Crystal & Method & Remark & Thermodynamic threshold (T = 0 K) [eV] \\
\hline
the gas-phase dissociative electron attachment e⁻ + NbO(OH)2 → NbO(OH) + OH⁻ & ωB97M-V//ωB97X-D3(BJ) & not checked against measurements & 3.63 \\
the gas-phase ion-pair formation e⁻ + SnH2(C2H4) → SnH(C2H4)⁺ + H⁻ + e⁻ & PBE0-D3(BJ)//ωB97X-D3(BJ) & not checked against measurements & 8.53 \\
the gas-phase dissociative electron attachment e⁻ + SiClBrI2 → SiClBrI⁻ + I & B2GP-PLYP-D3(BJ)//ωB97X-D3(BJ) & not checked against measurements & -0.11 \\
the gas-phase dissociative electron attachment e⁻ + GaH2(SMe) → GaH2 + SMe⁻ & CCSD(T)//ωB97X-D3(BJ) & not checked against measurements & 1.78 \\